Computed values

Task: estimate the RPBE//rev-vdW-DF2 result for O1-CoO2 (P-3m1) (remark: has imaginary modes; open d shells are described poorly without a U; on a k-mesh that can miss the band edges).
Answer: calculated electronic band gap 0.00 eV

Q: What does HSE06 on r2SCAN+rVV10 geometries give for an AbC-AbC-stacked parallel HfS2 bilayer (site order: bottom to top, uppercase = anion) (remark: not checked against measurements)?
A: The calculated electronic band gap is 2.03 eV.

Task: estimate the HSE06 result for tetragonal (P42/nmc) Hf0.25Zr0.75O2 doped with 6.25 at.% Ce (cation basis) (0 GPa, Zr23Hf7Ce2O64 quasirandom supercell, single configuration) (remark: not checked against measurements).
Answer: calculated electronic band gap (counting any defect levels) 4.39 eV

Task: estimate the DD-PBE0 on r2SCAN+rVV10 geometries result for perovskite SrZrO3 with 6 Ba for Sr in 8 formula units (one quasi-random cell, stress-free, space group P21/m) (remark: not checked against measurements; its symmetry isn't settled).
Answer: calculated electronic band gap 5.24 eV

Q: What does HSE06 on r2SCAN+rVV10 geometries give for wurtzite AlN alloyed with Ca and Si at 25% and 25% of the cation sites, respectively (cell relaxed to zero stress, single Al24Ca12Si12N48 SQS, lowest-energy polarization inversion path found with no imposed uniformity, 48 f.u.)?
A: The calculated electronic band gap (at the transition state) is 3.45 eV.

Task: estimate the HSE06 on r2SCAN+rVV10 geometries result for tetragonal (P42/nmc) Hf0.5Zr0.5O2 doped with 12.5 at.% Si (cation basis) (0 GPa, Hf14Zr14Si4O64 quasirandom supercell, single configuration) (remark: not checked against measurements; the tetragonal cell is distorted, and is tetragonal only on average).
Answer: calculated electronic band gap (counting any defect levels) 5.63 eV

Q: What does HSE06 on r2SCAN+rVV10 geometries give for polar orthorhombic (Pca21) HfO2 with Ni on 9.38% of the cation sites and compensating vacancies on 4.69% of the O sites (stress-free, one quasi-random Hf29Ni3O61 cell) (remark: not checked against measurements)?
A: The calculated electronic band gap (counting any defect levels) is 3.99 eV.

Q: What does r2SCAN+rVV10 give for a 180° domain wall of (010) orientation in HfO2 in its polar orthorhombic Pca2_1 structure (locally Pbca wall with reversed tetragonal pattern and polar layers in register, biaxial strain +2% across the polar axis) (remark: not checked against measurements)?
A: The calculated electronic band gap (of a single domain, on the supercell's k-mesh) is 4.98 eV, the calculated electronic band gap (with the walls, on the supercell's k-mesh) is 4.83 eV, the VBM shift relative to a single domain is 0.00 eV and the conduction band offset relative to a single domain is -0.15 eV.